DFT results

Experimentally, WSi2 (I4/mmm) has a work function of 4.7 eV (approximate mid-value of reported values). The (001) surface of tetragonal WSi2 (space group I4/mmm) (15.6 Å film) was studied in LDA, where its work function equals 4.70 eV.

Within PBEsol, Sn incorporated on the Al sublattice in ScAlO3 (scandium aluminate) (space group R3c, no. 161) (site fraction 1/8) is found to have a net spin moment of the cell of 1 μB and a largest spin moment on one atom of 0.290 μB.

Within PBEsol, MgZn2O3 (space group P-3m1, no. 164) (+3% biaxial epitaxial strain on (0001), i.e. {111} referred to the cubic parent cell) is found to have a lattice constant a of 3.102 Å and a lattice constant c of 7.174 Å.

Pt4SiGe3 (space group Pm) was studied in PBEsol, where its volume equals 15.9 Å³/atom.

A neutral N vacancy (site 8 of 8) in Sn2GeSi3N8 (space group Pm) (28-atom cell, from the pure elements) was studied in MACE-MPA-0 (machine-learned potential), where its formation energy equals 4.20 eV.

Within PBE, a (110) slab of LuTiN2 (space group P4/mmm, no. 123) (film thickness 6.7 Å) is found to have a surface energy of 0.95 J/m2.

Within r2SCAN, Ta incorporated on the Nb sublattice in NbSi2 (niobium disilicide) (space group P3112, no. 151) (site fraction 1/9) is found to have a density of states within about 0.4 eV of the Fermi level of 0.305 states/eV per atom.

The (010) surface of Rb2S (space group Pnma) (5.0 Å film) was studied in PBE+D3, where its ionization energy equals 1.81 eV.

SnSiGeC (space group R3m) was studied in PBEsol, where its calculated band gap equals 0.00 eV.

A 2D sheet of Cr2Cl3Br3 (space group R3, no. 146) (2 ML) was studied in LDA (remark: doubtful), where its ionization energy equals 5.89 eV.

Ca incorporated on the Sc sublattice in Y3ScCu4 (space group Im-3m, no. 229) (site fraction 1/4) was studied in r²SCAN+D3(BJ) (remark: doubtful), where its substitution energy equals 0.24 eV.

Within PBE, a (0001) slab of WMo3 (space group R-3m, no. 166) (film thickness 4.6 Å) is found to have a surface energy of 3.11 J/m2.